DFT results

MgO, complex of a Ti dopant on a Mg site and a Li dopant on a Mg site, most favourable atomic arrangement for each defect charge; HSE06 (remark: not checked against measurements); relaxation volume (charge 0) 0.6 Å³
rutile GeO2 [P42/mnm], Al on Ge's site next to As on Ge's site, in its lowest form at each charge; r2SCAN (remark: not checked against measurements); relaxation volume (charge 0) -1.6 Å³; slope of the formation energy with tensile biaxial strain in the (001) plane (charge 0) 18 meV/%; slope of the formation energy with tensile strain under uniaxial stress along [100] (charge 0) 5 meV/%
4H-SiC, complex of an O interstitial and a Be dopant on a Si site, most favourable atomic arrangement for each defect charge; r2SCAN (remark: not checked against measurements); relaxation volume (charge 0) 5.1 Å³; slope of the formation energy with tensile biaxial strain in the (001) plane (charge 0) -86 meV/%; slope of the formation energy with tensile strain under uniaxial stress along [100] (charge 0, minimum over orientations) -107 meV/%; slope of the formation energy with tensile strain under uniaxial stress along [100] (charge 0, maximum over orientations) 112 meV/%
hexagonal La2O3 [P-3m1], Y on La's site next to a vacancy of O, in its lowest form at each charge; HSE06 (remark: not checked against measurements); relaxation volume (charge 0) 0.5 Å³; slope of the formation energy with tensile biaxial strain in the (001) plane (charge 0) 22 meV/%; slope of the formation energy with tensile strain under uniaxial stress along [100] (charge 0, minimum over orientations) 2 meV/%; slope of the formation energy with tensile strain under uniaxial stress along [100] (charge 0, maximum over orientations) 4 meV/%
alpha-quartz SiO2 [P3221], Zr on Si's site next to Zr on Si's site, in its lowest form at each charge; DD-r2SCAN (remark: depends on the cell's size; not checked against measurements); relaxation volume (charge +1, Fermi level at the valence band top) 20.0 Å³; relaxation volume (charge +1, Fermi level at the conduction band bottom) 40.7 Å³
C [Fd-3m], Al on C's site next to Ge on C's site, in its lowest form at each charge; HSE06 (remark: the pair may not be bound); relaxation volume (charge 0) 19.1 Å³; slope of the formation energy with tensile biaxial strain in the (001) plane (charge 0) -990 meV/%; slope of the formation energy with tensile strain under uniaxial stress along [110] (charge 0, minimum over orientations) -604 meV/%; slope of the formation energy with tensile strain under uniaxial stress along [110] (charge 0, maximum over orientations) -376 meV/%
HfZrO4 [Pc], complex of an O monovacancy and a Sc dopant on a Hf site, ordered phase of the alloy, minimum-energy defect configuration at each q; HSE06 (remark: not checked against measurements); relaxation volume (charge 0) -0.6 Å³
monoclinic HfO2, complex of a H interstitial and a Nb dopant on a Hf site, most favourable atomic arrangement for each defect charge; DD-r2SCAN (remark: not checked against measurements); relaxation volume (charge -1, Fermi level at the valence band top) 2.4 Å³; relaxation volume (charge -1, Fermi level at the conduction band bottom) 1.1 Å³
GaAs, complex of a Ga monovacancy and a Sc dopant on a Ga site, in the lowest-energy configuration along its migration path; r2SCAN (remark: a rival form or path lies close; an unsure charge correction; this method missed its lab check); relaxation volume (charge -3, Fermi level at the valence band top) -2.4 Å³; relaxation volume (charge -3, Fermi level at the conduction band bottom) -55.6 Å³
GaN, complex of a Sn dopant on a Ga site and an O dopant on a N site, most favourable atomic arrangement for each defect charge; r2SCAN (remark: not checked against measurements); relaxation volume (charge 0) 10.1 Å³; slope of the formation energy with tensile biaxial strain in the (001) plane (charge 0) -214 meV/%; slope of the formation energy with tensile strain under uniaxial stress along [100] (charge 0, minimum over orientations) -94 meV/%; slope of the formation energy with tensile strain under uniaxial stress along [100] (charge 0, maximum over orientations) -28 meV/%
hafnon (HfSiO4), complex of an O monovacancy and a Si-on-Hf antisite defect, most favourable atomic arrangement for each defect charge; HSE06 (remark: not checked against measurements); relaxation volume (charge +2, Fermi level at the valence band top) -10.1 Å³; relaxation volume (charge +2, Fermi level at the conduction band bottom) -2.3 Å³; slope of the formation energy with tensile biaxial strain in the (001) plane (charge +2, Fermi level at the valence band top) 375 meV/%; slope of the formation energy with tensile strain under uniaxial stress along [100] (charge +2, Fermi level at the valence band top, minimum over orientations) 63 meV/%; slope of the formation energy with tensile strain under uniaxial stress along [100] (charge +2, Fermi level at the valence band top, maximum over orientations) 294 meV/%
AlN, complex of a Sc dopant on an Al site and a Hf dopant on an Al site, most favourable atomic arrangement for each defect charge; HSE06 (remark: not checked against measurements); relaxation volume (charge 0) 16.6 Å³; slope of the formation energy with tensile biaxial strain in the (001) plane (charge 0) -366 meV/%; slope of the formation energy with tensile strain under uniaxial stress along [100] (charge 0, minimum over orientations) -143 meV/%; slope of the formation energy with tensile strain under uniaxial stress along [100] (charge 0, maximum over orientations) -113 meV/%
α-Al2O3 [R-3c], Mg on Al's site next to Y on Al's site, in its lowest form at each charge; HSE06 (remark: not checked against measurements); relaxation volume (charge +1, Fermi level at the valence band top) 19.1 Å³; relaxation volume (charge +1, Fermi level at the conduction band bottom) 27.3 Å³
Si, complex of an O interstitial and S on a lattice site, most favourable atomic arrangement for each defect charge; r2SCAN; relaxation volume (charge +1, Fermi level at the valence band top) 12.9 Å³; relaxation volume (charge +1, Fermi level at the conduction band bottom) 10.1 Å³; slope of the formation energy with tensile biaxial strain in the (001) plane (charge +1, Fermi level at the valence band top, minimum over orientations) -112 meV/%; slope of the formation energy with tensile biaxial strain in the (001) plane (charge +1, Fermi level at the valence band top, maximum over orientations) -86 meV/%; slope of the formation energy with tensile strain under uniaxial stress along [110] (charge +1, Fermi level at the valence band top, minimum over orientations) -142 meV/%; slope of the formation energy with tensile strain under uniaxial stress along [110] (charge +1, Fermi level at the valence band top, maximum over orientations) 37 meV/%
cubic BAs, Mn interstitial, in the lowest-energy configuration along its migration path; HSE06 (remark: not checked against measurements); relaxation volume (charge +1, Fermi level at the valence band top) 13.6 Å³; relaxation volume (charge +1, Fermi level at the conduction band bottom) 12.6 Å³
zircon (ZrSiO4), complex of a F dopant on an O site and an Al dopant on a Si site, most favourable atomic arrangement for each defect charge; HSE06 (remark: not checked against measurements); relaxation volume (charge 0) 4.3 Å³; slope of the formation energy with tensile biaxial strain in the (001) plane (charge 0) -26 meV/%; slope of the formation energy with tensile strain under uniaxial stress along [100] (charge 0, minimum over orientations) -41 meV/%; slope of the formation energy with tensile strain under uniaxial stress along [100] (charge 0, maximum over orientations) 16 meV/%